First-principles data

orthorhombic Mo3Cr13 [Amm2], Fe at the Cr position (Fe_Cr) (site 3 of 7), 1 in 26; r2SCAN meta-GGA (remark: doubtful); DOS near EF (about ±0.4 eV): 0.334 states/eV per atom; spin polarisation of the electronic states near the Fermi level: 9.24 %; net spin magnetisation per cell: 2.071 μ_B; largest on-site spin moment: 3.091 μ_B
PbAl2TiO6 [C2/c], (001) surface, 11.1 Å film; r2SCAN meta-GGA; EA: 3.42 eV
tetragonal Cs2Rb2Na4Se3S [I4mm]; DFT (PBEsol); formation energy per atom: -1.09 eV/atom
orthorhombic Ag2ZnSiS2Te2 [Fmm2]; SevenNet-0 (machine-learned potential); θD^el: 164.9 K
orthorhombic RbKS [Pnma]; HSE06 hybrid DFT; a: 8.300 Å; unit-cell parameter b: 4.999 Å; lattice parameter c: 9.505 Å
orthorhombic Hf2ZrN4 [Cmcm], neutral antisite Hf on the Zr sublattice (Hf_Zr), 42-atom cell, from the pure elements; MACE-MPA-0+D3(BJ) (machine-learned potential); formation enthalpy: -0.27 eV
rhombohedral W4Mo3 [R3m]; PET-OMat-S (machine-learned potential) (remark: without LO-TO splitting); highest phonon wavenumber at q = 0 (without LO–TO splitting): 225 cm⁻¹
Pd9Ni2Te [P4/mmm], neutral Pd-on-Ni antisite, 24-atom cell, from the pure elements; r2SCAN meta-GGA (remark: doubtful: the run may have ended in a false, metastable or unconverged electronic or spin state); formation enthalpy: -0.31 eV